Computed values

We ran r2SCAN+U on CrV2O4 [I41/a] and found that its average spin moment per Cr atom including induced moments is 4 Bohr magnetons and its average spin moment per V atom including induced moments is 2 Bohr magnetons.